Calculated properties

| Crystal | Symmetry | System | Method | Result |
|---|---|---|---|---|
| CuO | P42/mmc | -1.2% uniaxial strain along [001] | SCAN | DOS within ~0.2 eV of E_F 0.526 states/eV per atom; mean magnitude of the group velocity on the Fermi surface 3.134 10⁵ m/s |
| monoclinic Pt2SSe3 | Cm | P = 4 GPa | MS-PBEl | DOS within ~0.2 eV of E_F 0.177 states/eV per atom |
| monoclinic W7Ag | C2/m | - | DFT-LDA | DOS within ~0.2 eV of E_F 0.507 states/eV per atom |
| TiP-type hafnium phosphide | - | - | DFT (PBEsol) | DOS within ~0.2 eV of E_F 0.242 states/eV per atom |
| tetragonal LaTi2Si4 | I4/mmm | - | SCAN | DOS within ~0.2 eV of E_F 0.403 states/eV per atom |
| hexagonal Ti2NAs | P6_3/mmc | constrained to the Ti2NP lattice | r2SCAN meta-GGA | DOS within ~0.2 eV of E_F 0.290 states/eV per atom |
| BaRuTe | P-6m2 | - | optB86b-vdW | DOS within ~0.2 eV of E_F 1.181 states/eV per atom |
| Pd2PtSn | P4/mmm | -4.5% biaxial strain in the (001) plane | HISS | DOS within ~0.2 eV of E_F 0.164 states/eV per atom; mean magnitude of the group velocity on the Fermi surface 4.190 10⁵ m/s; energy relative to the unstrained structure 65.94 meV atom⁻¹; mean in-plane stress (negative in compression) -16.30 GPa |
| HfCoNiSi3 | R3m | -0.5% biaxial strain in the (0001) plane | DFT-LDA | DOS within ~0.2 eV of E_F 0.351 states/eV per atom; energy relative to the unstrained structure 0.693 meV atom⁻¹; mean in-plane stress (negative in compression) -1.385 GPa |
| PtCuAl | Ama2 | - | HSE06 hybrid DFT | DOS within ~0.2 eV of E_F 0.273 states/eV per atom |
| cubic HfIr2In | Fm-3m | - | HSE06 hybrid DFT | DOS within ~0.2 eV of E_F 0.657 states/eV per atom |
| diyttrium carbide electride | - | (0001) plane strained biaxially by -0.8% | r2SCAN meta-GGA | DOS within ~0.2 eV of E_F 0.767 states/eV per atom; mean magnitude of the group velocity on the Fermi surface 2.377 10⁵ m/s; energy relative to the unstrained structure 1.839 meV atom⁻¹; mean in-plane stress (negative in compression) -1.581 GPa |